Task: estimate the scalar-relativistic CCSD(T) result for an isolated pair of neutral Na and Cl atoms (lowest electronic state found, head-on collision, by centre-of-mass energy) (remark: not checked against measurements).
Answer: minimum internuclear distance at a collision energy of 1000 eV 0.383 angstrom and minimum internuclear distance at a collision energy of 3000 eV 0.2337 angstrom

Task: estimate the scalar-relativistic CCSD(T) result for an isolated pair of neutral He and Lu atoms (lowest electronic state found, head-on collision, by centre-of-mass energy) (remark: not checked against measurements).
Answer: minimum internuclear distance at a collision energy of 3000 eV 0.181 angstrom

Q: What does scalar-relativistic r²SCAN give for an isolated Zr⁰–Ta⁰ atom pair (lowest-energy state found, zero impact parameter, as a function of c.m. collision energy) (remark: not checked against measurements)?
A: The minimum internuclear distance at a collision energy of 300 eV is 0.934 angstrom, the minimum internuclear distance at a collision energy of 1000 eV is 0.699 angstrom and the minimum internuclear distance at a collision energy of 3000 eV is 0.516 angstrom.

Q: What does scalar-relativistic ωB97M-V give for an isolated Be⁰–Pd⁰ atom pair (lowest-energy state found, zero impact parameter, as a function of c.m. collision energy) (remark: not checked against measurements)?
A: The minimum internuclear distance at a collision energy of 1000 eV is 0.3579 angstrom and the minimum internuclear distance at a collision energy of 3000 eV is 0.2208 angstrom.

Task: estimate the scalar-relativistic CCSD(T) result for an isolated S⁰–Ti⁰ atom pair (lowest-energy state found, zero impact parameter, as a function of c.m. collision energy) (remark: not checked against measurements).
Answer: minimum internuclear distance at a collision energy of 1000 eV 0.4568 angstrom and minimum internuclear distance at a collision energy of 3000 eV 0.2987 angstrom

Task: estimate the scalar-relativistic Hartree-Fock result for an isolated As⁰–Ag⁰ atom pair (lowest-energy state found, zero impact parameter, as a function of c.m. collision energy) (remark: not checked against measurements).
Answer: minimum internuclear distance at a collision energy of 1 eV 2.081 angstrom, minimum internuclear distance at a collision energy of 3 eV 1.908 angstrom, minimum internuclear distance at a collision energy of 10 eV 1.647 angstrom, minimum internuclear distance at a collision energy of 30 eV 1.392 angstrom, minimum internuclear distance at a collision energy of 100 eV 1.122 angstrom and minimum internuclear distance at a collision energy of 300 eV 0.890 angstrom

Q: What does scalar-relativistic Hartree-Fock give for an isolated Sc⁰–Rb⁰ atom pair (lowest-energy state found, zero impact parameter, as a function of c.m. collision energy) (remark: not checked against measurements)?
A: The minimum internuclear distance at a collision energy of 1000 eV is 0.556 angstrom and the minimum internuclear distance at a collision energy of 3000 eV is 0.3835 angstrom.

Task: estimate the scalar-relativistic MP2 result for an isolated Br⁰–Os⁰ atom pair (lowest-energy state found, zero impact parameter, as a function of c.m. collision energy) (remark: not checked against measurements; lacks spin-orbit coupling, which matters here).
Answer: minimum internuclear distance at a collision energy of 1 eV 1.825 angstrom, minimum internuclear distance at a collision energy of 3 eV 1.754 angstrom, minimum internuclear distance at a collision energy of 10 eV 1.611 angstrom, minimum internuclear distance at a collision energy of 30 eV 1.412 angstrom and minimum internuclear distance at a collision energy of 100 eV 1.162 angstrom

Task: estimate the scalar-relativistic Hartree-Fock result for an isolated pair of neutral Ne and Cd atoms (lowest electronic state found, head-on collision, by centre-of-mass energy) (remark: not checked against measurements).
Answer: minimum internuclear distance at a collision energy of 1 eV 2.194 angstrom, minimum internuclear distance at a collision energy of 3 eV 1.826 angstrom, minimum internuclear distance at a collision energy of 10 eV 1.502 angstrom, minimum internuclear distance at a collision energy of 30 eV 1.246 angstrom, minimum internuclear distance at a collision energy of 100 eV 0.966 angstrom and minimum internuclear distance at a collision energy of 300 eV 0.715 angstrom

Task: estimate the scalar-relativistic MP2 result for an isolated Y⁰–Pb⁰ atom pair (lowest-energy state found, zero impact parameter, as a function of c.m. collision energy) (remark: not checked against measurements; lacks spin-orbit coupling, which matters here).
Answer: minimum internuclear distance at a collision energy of 1 eV 2.205 angstrom, minimum internuclear distance at a collision energy of 3 eV 2.067 angstrom, minimum internuclear distance at a collision energy of 10 eV 1.840 angstrom, minimum internuclear distance at a collision energy of 30 eV 1.576 angstrom and minimum internuclear distance at a collision energy of 100 eV 1.261 angstrom

Task: estimate the scalar-relativistic LDA result for an isolated pair of neutral Ca and Ba atoms (lowest electronic state found, head-on collision, by centre-of-mass energy) (remark: not checked against measurements).
Answer: minimum internuclear distance at a collision energy of 3000 eV 0.4211 angstrom

Q: What does scalar-relativistic Hartree-Fock give for an isolated Mn⁰–Cd⁰ atom pair (lowest-energy state found, zero impact parameter, as a function of c.m. collision energy) (remark: not checked against measurements)?
A: The minimum internuclear distance at a collision energy of 1000 eV is 0.608 angstrom and the minimum internuclear distance at a collision energy of 3000 eV is 0.4291 angstrom.

Q: What does scalar-relativistic CCSD(T) give for an isolated pair of neutral Ca and Ti atoms (lowest electronic state found, head-on collision, by centre-of-mass energy) (remark: not checked against measurements; less sure, as one determinant describes the pair poorly)?
A: The minimum internuclear distance at a collision energy of 3 eV is 1.951 angstrom.

Q: What does scalar-relativistic ωB97M-V give for an isolated pair of neutral N and Se atoms (lowest electronic state found, head-on collision, by centre-of-mass energy) (remark: not checked against measurements)?
A: The minimum internuclear distance at a collision energy of 1 eV is 1.312 angstrom, the minimum internuclear distance at a collision energy of 3 eV is 1.267 angstrom, the minimum internuclear distance at a collision energy of 10 eV is 1.167 angstrom, the minimum internuclear distance at a collision energy of 30 eV is 1.022 angstrom, the minimum internuclear distance at a collision energy of 100 eV is 0.812 angstrom and the minimum internuclear distance at a collision energy of 300 eV is 0.592 angstrom.

Q: What does scalar-relativistic MP2 give for an isolated Be⁰–N⁰ atom pair (lowest-energy state found, zero impact parameter, as a function of c.m. collision energy) (remark: not checked against measurements)?
A: The minimum internuclear distance at a collision energy of 1 eV is 1.140 angstrom, the minimum internuclear distance at a collision energy of 3 eV is 1.058 angstrom, the minimum internuclear distance at a collision energy of 10 eV is 0.917 angstrom, the minimum internuclear distance at a collision energy of 30 eV is 0.735 angstrom, the minimum internuclear distance at a collision energy of 100 eV is 0.4741 angstrom and the minimum internuclear distance at a collision energy of 300 eV is 0.3051 angstrom.

Q: What does scalar-relativistic MP2 give for an isolated pair of neutral Cs and Re atoms (lowest electronic state found, head-on collision, by centre-of-mass energy) (remark: not checked against measurements; lacks spin-orbit coupling, which matters here)?
A: The minimum internuclear distance at a collision energy of 30 eV is 1.577 angstrom and the minimum internuclear distance at a collision energy of 100 eV is 1.284 angstrom.

Task: estimate the scalar-relativistic Hartree-Fock result for an isolated N⁰–Te⁰ atom pair (lowest-energy state found, zero impact parameter, as a function of c.m. collision energy) (remark: not checked against measurements).
Answer: minimum internuclear distance at a collision energy of 1 eV 1.701 angstrom, minimum internuclear distance at a collision energy of 3 eV 1.569 angstrom, minimum internuclear distance at a collision energy of 10 eV 1.379 angstrom, minimum internuclear distance at a collision energy of 30 eV 1.179 angstrom, minimum internuclear distance at a collision energy of 100 eV 0.919 angstrom and minimum internuclear distance at a collision energy of 300 eV 0.675 angstrom

Q: What does scalar-relativistic PBE0 give for an isolated Sr⁰–Xe⁰ atom pair (lowest-energy state found, zero impact parameter, as a function of c.m. collision energy) (remark: not checked against measurements)?
A: The minimum internuclear distance at a collision energy of 1 eV is 2.831 angstrom, the minimum internuclear distance at a collision energy of 3 eV is 2.432 angstrom, the minimum internuclear distance at a collision energy of 10 eV is 2.032 angstrom, the minimum internuclear distance at a collision energy of 30 eV is 1.677 angstrom, the minimum internuclear distance at a collision energy of 100 eV is 1.291 angstrom and the minimum internuclear distance at a collision energy of 300 eV is 0.974 angstrom.

Q: What does scalar-relativistic r²SCAN give for an isolated Ni⁰–Zr⁰ atom pair (lowest-energy state found, zero impact parameter, as a function of c.m. collision energy) (remark: not checked against measurements; r2SCAN's free Zr atom has a configuration that isn't the lowest in CCSD(T))?
A: The minimum internuclear distance at a collision energy of 1 eV is 1.627 angstrom, the minimum internuclear distance at a collision energy of 3 eV is 1.556 angstrom, the minimum internuclear distance at a collision energy of 10 eV is 1.415 angstrom, the minimum internuclear distance at a collision energy of 30 eV is 1.234 angstrom and the minimum internuclear distance at a collision energy of 100 eV is 1.005 angstrom.

Task: estimate the scalar-relativistic MP2 result for an isolated pair of neutral Zr and Tl atoms (lowest electronic state found, head-on collision, by centre-of-mass energy) (remark: not checked against measurements; lacks spin-orbit coupling, which matters here).
Answer: minimum internuclear distance at a collision energy of 10 eV 1.836 angstrom, minimum internuclear distance at a collision energy of 30 eV 1.558 angstrom and minimum internuclear distance at a collision energy of 100 eV 1.245 angstrom

Q: What does scalar-relativistic Hartree-Fock give for an isolated pair of neutral F and La atoms (lowest electronic state found, head-on collision, by centre-of-mass energy) (remark: not checked against measurements)?
A: The minimum internuclear distance at a collision energy of 1000 eV is 0.4931 angstrom.

Q: What does scalar-relativistic LDA give for an isolated Ca⁰–Cs⁰ atom pair (lowest-energy state found, zero impact parameter, as a function of c.m. collision energy) (remark: not checked against measurements)?
A: The minimum internuclear distance at a collision energy of 1 eV is 2.752 angstrom, the minimum internuclear distance at a collision energy of 3 eV is 2.294 angstrom, the minimum internuclear distance at a collision energy of 10 eV is 1.884 angstrom, the minimum internuclear distance at a collision energy of 30 eV is 1.538 angstrom, the minimum internuclear distance at a collision energy of 100 eV is 1.175 angstrom and the minimum internuclear distance at a collision energy of 300 eV is 0.878 angstrom.

Q: What does scalar-relativistic CCSD(T) give for an isolated H⁰–Pd⁰ atom pair (lowest-energy state found, zero impact parameter, as a function of c.m. collision energy) (remark: not checked against measurements)?
A: The minimum internuclear distance at a collision energy of 1 eV is 1.080 angstrom, the minimum internuclear distance at a collision energy of 3 eV is 1.010 angstrom, the minimum internuclear distance at a collision energy of 10 eV is 0.870 angstrom, the minimum internuclear distance at a collision energy of 30 eV is 0.700 angstrom, the minimum internuclear distance at a collision energy of 100 eV is 0.507 angstrom and the minimum internuclear distance at a collision energy of 300 eV is 0.3447 angstrom.

Task: estimate the scalar-relativistic Hartree-Fock result for a pair of neutral Cs atoms in vacuum (lowest-energy state found, zero impact parameter, as a function of c.m. collision energy) (remark: not checked against measurements).
Answer: minimum internuclear distance at a collision energy of 1000 eV 0.762 angstrom and minimum internuclear distance at a collision energy of 3000 eV 0.541 angstrom